Calculated properties

1. diamond cubic Si, As substitutional adjacent to a Pt substitutional (As(Si)–Pt(Si)), charge -1, spin 1, about C3v symmetry, nucleus: Si with 4 Si at 2.36 to 2.37 Å, 3.8 Å from the atom with the most spin, mean of 6 alike: DFT-HSE06 (remark: the ground state is unsure; sensitive to the k-mesh; rough, as it's sensitive to the k-mesh; the isotropic part lacks core polarization) isotropic ²⁹Si hyperfine parameter A_iso -20.2 MHz, silicon-29 dipolar hyperfine coupling constant (A∥ − A_iso)/2 -1.88 MHz